DFT results

[r2SCAN] La2CaP (space group R-3m): cell parameter a = 4.125 angstrom, lattice parameter c = 30.73 angstrom, ρ_calc = 3.839 g cm⁻³, mean nearest-neighbour distance = 3.209 angstrom, minimum nearest-neighbour distance = 2.904 angstrom
[PBEsol] Eu3B2O6 (space group R-3c), substitutional beryllium impurity at the boron site, 1 out of 8: cell parameter a = 8.942 angstrom, lattice parameter c = 12.19 angstrom, average of the 3 shortest interatomic distances from the doping site = 1.555 angstrom, change in average atomic volume = -0.500 %
[r2SCAN] Zn5SSe3Te (space group R3m), substitutional chlorine impurity at the sulfur site, 1 out of 4: cell parameter a = 4.073 angstrom, lattice parameter c = 49.41 angstrom, average of the 4 shortest interatomic distances from the doping site = 2.640 angstrom, change in average atomic volume = 1.963 %
[r2SCAN+rVV10] 4H-SnS2, substitutional manganese impurity at the tin site, 1 out of 18: cell parameter a = 3.648 angstrom, lattice parameter c = 11.93 angstrom, average of the 6 shortest interatomic distances from the doping site = 2.404 angstrom, change in average atomic volume = -0.884 %
[r2SCAN] Hf5Mo5Ge6 (space group P321), Al substituting for Ge (next to 2 Ge, 5 Hf and 4 Mo), 1 in 12: cell parameter a = 7.733 angstrom, lattice parameter c = 5.289 angstrom, average of the 11 shortest interatomic distances from the doping site = 2.807 angstrom, change in average atomic volume = 0.209 %
[r2SCAN] AlIn7P2As6 (space group Pmm2), substitutional nitrogen impurity at the phosphorus site (next to 4 In), 1 out of 4: cell parameter a = 4.200 angstrom, b-axis lattice constant = 8.475 angstrom, lattice parameter c = 11.77 angstrom, average of the 4 shortest interatomic distances from the doping site = 2.243 angstrom, change in average atomic volume = -3.027 %
[r2SCAN] Pd3Co3Fe2 (space group P-4m2): cell parameter a = 3.742 angstrom, lattice parameter c = 7.329 angstrom
[HSE06] two-layer pseudowollastonite (CaSiO3): cell parameter a = 11.85 angstrom, b-axis lattice constant = 6.874 angstrom, lattice parameter c = 10.53 angstrom, conventional-cell β = 111.3 deg
[r2SCAN] CaScPt2Ga2 (space group P-3m1), Nb substituting for Sc, 1 in 6: cell parameter a = 4.377 angstrom, lattice parameter c = 6.944 angstrom, average of the 12 shortest interatomic distances from the doping site = 2.884 angstrom, change in average atomic volume = -0.432 %
[r2SCAN] ZnBe3S3Se (space group R3m), substitutional antimony impurity at the selenium site, 1 out of 4: cell parameter a = 3.576 angstrom, lattice parameter c = 36.07 angstrom, average of the 4 shortest interatomic distances from the doping site = 2.446 angstrom, change in average atomic volume = 1.288 %
[r2SCAN] LiTiP2O7 (space group P21), As substituting for P (site 2 of 2), 1 in 8: cell parameter a = 5.026 angstrom, b-axis lattice constant = 8.257 angstrom, lattice parameter c = 7.037 angstrom, average of the 4 shortest interatomic distances from the doping site = 1.883 angstrom, change in average atomic volume = 1.860 %
[r2SCAN] CrTi3Zr2N6 (space group P-1), substitutional hafnium impurity at the zirconium site, 1 out of 4: cell parameter a = 3.085 angstrom, b-axis lattice constant = 5.301 angstrom, lattice parameter c = 8.092 angstrom, average of the 6 shortest interatomic distances from the doping site = 2.207 angstrom, change in average atomic volume = -0.287 %
[r2SCAN] Al6AgCa (space group P4/mmm), substitutional gallium impurity at the aluminum site (4-fold site), 1 out of 24: cell parameter a = 4.279 angstrom, lattice parameter c = 8.686 angstrom, average of the 4 shortest interatomic distances from the doping site = 2.630 angstrom, change in average atomic volume = -0.108 %
[r2SCAN] InY3N2 (space group P63/mmc): cell parameter a = 3.503 angstrom, lattice parameter c = 21.40 angstrom
[r2SCAN] TlLaI, substitutional radium impurity at the lanthanum site in a sheet, 1 out of 8: cell parameter a = 4.795 angstrom, thickness t measured between outermost atomic centres = 8.371 angstrom, relative variation of the area per atom = 2.406 %
[r2SCAN] In3NPAs (space group Cm): cell parameter a = 13.24 angstrom, b-axis lattice constant = 4.008 angstrom, lattice parameter c = 11.22 angstrom